Calculated properties

BiSb3O9 in P21/m, N on O's site, site 4f at 0.27 0.54 0.47 / r²SCAN with HSE06 band edges / emission FWHM at 300 K for electron capture in charge state 0 0.58 eV